Simulation summary

compound & space group & method & result \\
\hline
MgZrTeO6 & P-31c & r²SCAN & average Bader volume of Mg 5.3 Å^3; average Bader volume of Zr 10.2 Å^3; average Bader volume of Te 8.4 Å^3; average Bader volume of O 14.0 Å^3 \\
Y2SiO4Se & Pbcm & r²SCAN & average Bader volume of Y 12.9 Å^3; average Bader volume of Si 2.7 Å^3; average Bader volume of O 13.4 Å^3; average Bader volume of Se 30.6 Å^3 \\
Ca₃SbO₆ & R3̄, No. 148 & r²SCAN & average Bader volume of Ca 12.2 Å^3; average Bader volume of Sb 8.9 Å^3; average Bader volume of O 16.4 Å^3 \\
KBiF6 & P42/mcm & r²SCAN & average Bader volume of K 20.4 Å^3; average Bader volume of Bi 11.6 Å^3; average Bader volume of F 17.5 Å^3 \\